We ran HSE06 on the zirconium tin oxide Zr3SnO8 [Pmmm] and found that its magnetization M is 0.00 μB/atom.

When InZnCdOF5 [Pna21] is calculated with r2SCAN+rVV10, the magnetization M is 0.00 μB/atom.

We ran r2SCAN on YCuGa6 intermetallic [P4/mmm] and found that its magnetization M is 0.00 μB/atom.

When Ti2Zn3Al3 intermetallic [Pmmm] is calculated with r2SCAN, the magnetization M is 0.00 μB/atom.

When ZnHfO3 [R-3c] is calculated with r2SCAN, the magnetization M is 0.00 μB/atom.

We ran r2SCAN on GaMn3Ba2GeAs3 [P1] (remark: the magnetic order is undecided) and found that its magnetization M is 0.50 μB/atom.

We ran r2SCAN+U on the copper oxide Cu2O3 [R-3c] and found that its magnetization M is 0.00 μB/atom.

We ran r2SCAN+rVV10 on ordered Mg0.25Cd0.75Te2 [R-3] and found that its magnetization M is 0.00 μB/atom.

We ran r2SCANh on the magnesium aluminum telluride Mg4Al2Te7 [C2] and found that its magnetization M is 0.00 μB/atom.

We ran r2SCAN on LiBa3Nb2O11B2F [Amm2] and found that its magnetization M is 0.00 μB/atom.

We ran r2SCAN on TiFeRhAl intermetallic [P42/mmc] and found that its magnetization M is 0.00 μB/atom.

When Li4CaSn2Ge2Te7 [C2/m] is calculated with r2SCANh, the magnetization M is 0.00 μB/atom.